Computed values

According to r2SCAN+rVV10 with HSE06 band edges, the trigonal CaZn<sub>2</sub>As<sub>2</sub>(0001)/rhombohedral Ge<sub>4</sub>As<sub>2</sub>Te<sub>7</sub>(0001) interface has a valence band offset ΔE<sub>v</sub> (positive if lower in Ge<sub>4</sub>As<sub>2</sub>Te<sub>7</sub>) of 0.30 eV and a conduction band offset ΔE<sub>c</sub> (positive if lower in Ge<sub>4</sub>As<sub>2</sub>Te<sub>7</sub>) of 1.39 eV.
At the r2SCAN meta-GGA level, NiCo<sub>2</sub>YB [P4/mmm] shows a Curie-Weiss temperature θ<sub>CW</sub> of -267 K.
At the r2SCAN meta-GGA level, recoil-free γ-ray resonance absorption by osmium-189 in OsPb<sub>2</sub>Tl<sub>2</sub>O<sub>6</sub> [C2/m] shows a signed quadrupole coupling constant (QCC) of Os of 3.39 mm/s, an osmium electric field gradient (V<sub>zz</sub>) of 4.76 ×10²¹ V/m² and an EFG asymmetry (Os) of 0.09.
At the r2SCAN + SOC level, RhNi<sub>14</sub>V [Amm2] shows a magnetic anisotropy constant K of 0.15 MJ/m³, an E<sub>MCA</sub> of 0.011 meV per magnetic atom, an anisotropy field of 0.65 T and a dimensionless magnetic hardness (κ) of 0.75.
At the HSE06 + SOC level, PbIn<sub>4</sub>Sr<sub>3</sub> [Cmcm] shows a b-axis Seebeck coefficient α<sub>b</sub> (undoped, T = 600 K) of 2 uV/K and a b-axis Seebeck coefficient α<sub>b</sub> (undoped, T = 900 K) of -1 uV/K.
At the r2SCAN meta-GGA level, NaYS<sub>2</sub>O<sub>8</sub> [P2<sub>1</sub>/m] (T/K = 300) shows a median τ of heat-carrying phonons along the direction of lowest κ of 9.0 ps.
According to r2SCAN meta-GGA, BaSrCu2O4 [P4/mmm] has a Néel temperature T<sub>N</sub> of 155 K, a T<sub>MF</sub> of 310 K and a min. magnon speed of 21 km s⁻¹.
At the r2SCAN meta-GGA level, Ir<sub>4</sub>Rh<sub>4</sub>Co [I4/mmm] shows an iridium electric field gradient (V<sub>zz</sub>) of -5.25 ×10²¹ V/m², an EFG asymmetry (Ir) of 0.27, a modulus of the iridium nuclear quadrupole coupling e²Qq/h of 104 MHz and a highest-frequency Ir NQR line of 52.4 MHz.
According to r2SCAN + SOC, IrFe<sub>3</sub> [R-3m] has an orbital magnetic moment of iron with spins along c of 0.084 μB, an orbital magnetic moment of iridium with spins along c of 0.118 μB, a m<sub>orb</sub>(Fe) for M ∥ a of 0.077 μB and a m<sub>orb</sub>(Ir) for M ∥ a of 0.095 μB.
According to r2SCAN+U, NiCdHgF<sub>6</sub> [P-31c] has a nickel electric field gradient (V<sub>zz</sub>) of 0.078 ×10²¹ V/m², a modulus of the nickel nuclear quadrupole coupling e²Qq/h of 0.306 MHz and a highest-frequency Ni NQR line of 0.153 MHz.
According to r2SCAN with HSE06 band edges, a substitutional Tm impurity at the Li site (Tm<sub>Li</sub>) in NbTaLi<sub>2</sub>O<sub>6</sub> [R3] (3a site at (0, 0, 0)) (remark: further charges may be stable; 4f levels left out) has a charge-state transition level (2+/+) under the CBM of 0.69 eV.
According to HSE06 + SOC, bulk Janus 2H-MoSeS has an intrinsic Seebeck coefficient at 600 K of -178 uV/K.
At the r2SCAN meta-GGA level, recoil-free γ-ray resonance absorption by gold-197 in SnAlAu [P4/nmm] shows an electric quadrupole splitting at the gold nucleus of -1.03 mm/s, a gold electric field gradient (V<sub>zz</sub>) of -9.71 ×10²¹ V/m² and an EFG asymmetry (Au) of 0.00.
According to r2SCAN with HSE06 band edges, a vacancy on the Cs sublattice (V<sub>Cs</sub>) in β-Cs<sub>2</sub>I<sub>4</sub>O<sub>11</sub> (4e (0.12, 0.25, 0.06)) has a number of unpaired electrons per defect of charge 0 of 1.
At the r2SCAN + SOC level, HfZnBa<sub>2</sub>S<sub>5</sub> [Cmc2<sub>1</sub>] (remark: The undoped crystal's own electrons and holes change the coefficient by 10 μV/K or more up to 10¹⁸ per cm³ at 900 K, and the second set's often at heavier doping and lower temperature too. Those values hang on the gap, and on giving electrons and holes the same relaxation time. r2SCAN usually makes a gap too narrow. HSE06 gives these bands a gap of 1.90 eV) shows an a-axis electrical conductivity per relaxation time σ/τ of the undoped material at 600 K of 3e-05 ×10¹⁸ per Ω m s, an undoped electrical conductivity over relaxation time along the b axis at 600 K of 3.1e-06 ×10¹⁸ per Ω m s and a relaxation-time-normalized electrical conductivity of the undoped crystal parallel to the c axis at 600 K of 9.9e-06 ×10¹⁸ per Ω m s.
According to r2SCAN+rVV10, CeCs<sub>2</sub>AsS<sub>3</sub>Cl<sub>2</sub> [Pnma] has an average QTAIM charge of Cs of 0.84 e, an average QTAIM charge of Ce of 1.96 e, an average QTAIM charge of As of 0.79 e, an average QTAIM charge of S of -0.95 e and an average QTAIM charge of Cl of -0.80 e.